Formula	Symmetry	Functional	Result
orthorhombic lead hafnium chloride (PbHfCl$_6$)	No. 38	r2SCAN+rVV10	volume 23.6 Å³ per atom
tetragonal titanium palladium antimonide (TiPdSb)	No. 129	DFT (PBE)	ΔH$_f$ -0.50 eV/atom
tetragonal lithium manganese nitride (LiMn$_2$N$_2$)	No. 139	DFT (r2SCAN)	density 4.59 g cm⁻³; signed distance to the hull of all other phases (positive above) 34 meV atom⁻¹; cohesive energy of the solid 4.10 eV/atom; total DOS at the Fermi energy 0.22 per eV per atom
rhombohedral sodium lithium niobium oxide (NaLi$_6$NbO$_6$)	No. 166	hybrid DFT (HSE06)	calculated minimum direct band gap 5.36 eV
orthorhombic tantalum vanadium carbide (TaVC)	No. 29	DFT (r2SCAN)	magnetization M 0.00 μB per atom
Sr2La2Cr3MoO12	C2/m	DFT (r2SCAN)	ΔH$_f$ -2.97 eV/atom
rhombohedral strontium cobalt tin oxide (Sr$_2$CoSnO$_6$)	No. 148	r2SCAN+rVV10	ΔH$_f$ -2.24 eV/atom
orthorhombic Sr$_2$SiSe$_4$	No. 40	HSEsol	calculated E$_g$ 3.41 eV